Simulation summary

indium diffusion in bulk face-centered cubic iridium / RPBE (remark: the same calculation in r2SCAN missed its lab check) / sum of migration energy and any defect formation energy: 3.67 eV